Compound	Case	Functional	Shortest interfacial Rh–Al bond, adsorbate Rh to surface Al [angstrom]	Rh-P bond length of the adsorbed species [angstrom]	F-P bond length of the adsorbed species [angstrom]
Rh(PF$_{3}$)(ads) on (Al,Rh)-terminated RhAl(110) with preadsorbed Al (11.9 nm⁻²)	1.01 nm² surface supercell	rev-vdW-DF2	2.66	2.18	1.59